Simulation summary

With harmonic transition-state theory on optB88-vdW//rev-vdW-DF2, we obtain for the reaction Al(CH3)F* → Al(CH3)* + F* on Al-terminated RuAl(100) (remark: the same calculation in rev-vdW-DF2 missed its lab check on barriers) a decadic logarithm of the forward rate coefficient in s⁻¹ at 200 °C of 3.9, a decadic logarithm of the forward rate coefficient in s⁻¹ at 300 °C of 5.4, a decadic logarithm of the forward rate coefficient in s⁻¹ at 400 °C of 6.4 and a log10 of the reverse rate constant in s⁻¹ at 300 °C, per site at unit coverages of 11.0.
With harmonic transition-state theory on RPBE//rev-vdW-DF2, we obtain for the reaction Al(iPr-amd)I* → Al(iPr-amd)* + I* on Al/Ni-terminated NiAl(110) (iPr-amd: N,N'-diisopropylacetamidinate) (remark: a bond is so stretched that an adsorbate may be little more than its pieces) a decadic logarithm of the forward rate coefficient in s⁻¹ at 200 °C of 10.0, a decadic logarithm of the forward rate coefficient in s⁻¹ at 300 °C of 10.4 and a decadic logarithm of the forward rate coefficient in s⁻¹ at 400 °C of 10.7.